Simulation summary

1. NbAs (niobium monoarsenide) [I4$_1$md], Zr atom occupying a Nb lattice site, site fraction 1/18: PBEsol calculated E$_{LUMO}$ − E$_{HOMO}$ 0.000 eV
2. GeSb$_2$Se$_2$Te$_2$ [R3m]: AM05 calculated E$_{LUMO}$ − E$_{HOMO}$ 0.106 eV